Simulation summary

Compound, Space group, Theory, Density [g/cm³], Energy above competing phases [meV/atom], Cohesive energy [eV/atom], States at Fermi level [per eV per atom]
SiTe, "R3m, #160", r2SCAN, 5.11, 368, 3.21, 0.02